Computed values

- lanthanum scandium carbide (LaScC) in Pmmn, Y replacing La (YLa), substitution level 1/12: DFT-r2SCAN lattice parameter along the a axis 3.557 Å, unit-cell parameter b 4.624 Å, c 8.424 Å, average distance from the dopant site to its 2 nearest neighbors 2.419 Å, lattice volume change on a per-atom basis -1.034 %